Chevrel-phase Mo$_6$SrS$_8$
functional: DFT (r2SCAN)
density ρ: 5.25 g cm⁻³

Fe$_4$Sr$_2$GeP$_3$ in Amm2, no. 38
functional: DFT (r2SCAN)
density ρ: 5.13 g cm⁻³

BiNi$_2$SrSb in P2$_1$/m, no. 11
functional: DFT (r2SCAN)
density ρ: 8.22 g cm⁻³

GaZn$_2$Mg$_4$ in R-3m, no. 166
functional: DFT (r2SCAN)
remark: elastically unstable
density ρ: 3.60 g cm⁻³

Ga$_5$NbTi$_6$ in Immm, no. 71
functional: DFT (r2SCAN)
remark: elastically unstable
density ρ: 6.36 g cm⁻³

V$_4$AgSe$_8$ in C2/m, no. 12
functional: DFT (r2SCAN)
density ρ: 5.60 g cm⁻³

CrGaF$_5$ in Immm, no. 71
functional: r2SCAN+U
density ρ: 4.00 g cm⁻³

Ga$_3$AuMg$_2$ in Pmm2, no. 25
functional: DFT (r2SCAN)
density ρ: 6.89 g cm⁻³